DFT results

At the r2SCAN level, Mg₂ZrHfO₆ [No. 123] shows a CBM effective mass of 0.29 mₑ.